According to r²SCAN, the (112) surface of CdZn2As2 (I41/acd) has a VBM depth below vacuum of 4.54 eV.
At the r²SCAN level, a MgZnSi2N4(10-1) slab (P21) shows a VBM depth below vacuum of 4.44 eV.
Experimentally, ZnS (phase not stated) has an ionisation energy of 7.5 eV (photothreshold). At the r2SCAN+rVV10 level, a 2H-zinc monosulfide(10-10) slab shows a VBM depth below vacuum of 6.24 eV.
At the r²SCAN level, a LiAl2VN4(110) slab (Pmn21) shows a VBM depth below vacuum of 5.50 eV.
At the r2SCAN+rVV10 level, a Mg4CuAg3Sb4(001) slab (I-4c2) shows a VBM depth below vacuum of 4.34 eV.
According to r2SCAN+rVV10, a BaTe3O8(110) slab (P42/m) has a VBM depth below vacuum of 4.75 eV.
At the r²SCAN level, a Cu2ZnBSe3Br(120) slab (Pmn21) shows a VBM depth below vacuum of 5.14 eV.
At the r²SCAN level, the (010) surface of Tl2ZnTe2 (Ibam) shows a VBM depth below vacuum of 4.79 eV.